First-principles data

1. Sc3GaO6 (space group R3), at 12 GPa: GGA-PBE calculated band gap 4.6 eV